DFT results

When the recoil ejection of F from the surface of AlN(0001), with three F for every four top Al atoms (kick along the outward normal to the F atom, which has 1 F-Al bond to the surface and is outermost, 1.00 nm² cell at 0 K, one trajectory after a recoil of 8.022 eV) is calculated with r2SCAN molecular dynamics (remark: the fragment may still share charge with the slab where its flight was stopped), the peak restoring force on F is 3.80 eV/Å, the F rise at F<sub>max</sub> is 0.54 Å, the zenith angle of the direction of travel as the ejected F clears the surface is 1 deg, the parallel kinetic energy E<sub>∥</sub> of F on clearing the surface is 0.00 eV, the lattice kinetic energy as the departing F atom clears the slab is 0.18 eV and the displacement of the most displaced slab atom as the fluorine atom clears the surface is 0.24 Å.
We ran LAK on r2SCAN geometries on silicon (space group Fd-3m) substitutionally doped with beryllium to 7.7×10²⁰ atoms/cm³ (1.56 atomic percent) (periodically doped with neutral impurities, r2SCAN cell parameters from before doping, excluding SOC) (remark: not checked against measurements) and found that its change in VBM energy due to doping, with the host atom cores as reference is 0.227 eV, its VBM spectral weight is 89 %, its fraction of the valence band edge state on beryllium is 5.8 %, its change in CBM energy due to doping, with the host atom cores as reference is 0.103 eV, its remaining spectral weight at the bottom of the conduction band is 99 % and its percentage contribution of beryllium to the conduction band minimum (CBM) is 0.5 %.